Simulation summary

Q: What does r2SCAN+rVV10 give for the band of the antisymmetric Si-C stretch of CH3 bonded to Si (mixed with the rock of CH3 bonded to Si; 2 modes per cell) at the reacting site after the step O-H* + SiMe3(NMe2) → O-SiMe3* + HNMe2 on amorphous InGaZnO4 with 6.9 OH per nm² (1.2 nm² cell) (remark: not checked against measurements; one small patch, and a learned potential made the glass; the product may have lower forms)?
A: The surface-normal component of the infrared intensity per cell is 1.1 km/mol.